Simulation summary

ZnCrF6 (R-3), element: Zn
functional: r2SCAN+U
mean binding energy of the Zn: 7.01 eV per atom
mean voltage for removing all the Zn: 3.50 V
swelling with the Zn, against the emptied crystal: 3.9 %
energy above rivals with all the Zn removed: -52 meV per atom